Simulation summary

Q: What does DFT (r2SCAN) give for ZrSrTeO6 (No. 163)?
A: The square root of the c-axis mean-square displacement (MSD) of Sr at 298 K is 0.080 Å, the u_rms of Sr perpendicular to c at 298 K is 0.099 Å, the square root of the c-axis mean-square displacement (MSD) of Zr at 298 K is 0.111 Å, the u_rms of Zr perpendicular to c at 298 K is 0.068 Å, the square root of the c-axis mean-square displacement (MSD) of Te at 298 K is 0.078 Å and the u_rms of Te perpendicular to c at 298 K is 0.065 Å.

Q: What does r2SCAN+U give for Na4FeO3 (Cc)?
A: The √⟨u_a²⟩ of Na at 298 K is 0.130 Å, the RMS atomic displacement (Na, b axis, 298 K) is 0.120 Å, the square root of the c-axis mean-square displacement (MSD) of Na at 298 K is 0.129 Å, the √⟨u_a²⟩ of Fe at 298 K is 0.093 Å, the RMS atomic displacement (Fe, b axis, 298 K) is 0.100 Å and the square root of the c-axis mean-square displacement (MSD) of Fe at 298 K is 0.098 Å.

Task: estimate the r2SCAN+U result for MnPO4 (No. 15).
Answer: √⟨u_a²⟩ of O at 298 K 0.085 Å, RMS atomic displacement (O, b axis, 298 K) 0.078 Å and square root of the c-axis mean-square displacement (MSD) of O at 298 K 0.083 Å

Task: estimate the DFT (r2SCAN) result for Na3ScB2O6 (No. 14).
Answer: √⟨u_a²⟩ of Na at 298 K 0.121 Å, RMS atomic displacement (Na, b axis, 298 K) 0.133 Å, square root of the c-axis mean-square displacement (MSD) of Na at 298 K 0.137 Å, √⟨u_a²⟩ of Sc at 298 K 0.073 Å, RMS atomic displacement (Sc, b axis, 298 K) 0.070 Å and square root of the c-axis mean-square displacement (MSD) of Sc at 298 K 0.094 Å